First-principles data

crystal	symmetry	functional	softest optical mode frequency at q = 0 (negative if unstable) [cm⁻¹]
Pb2TiSe2S2	Fmm2	GGA-PBEsol	38.90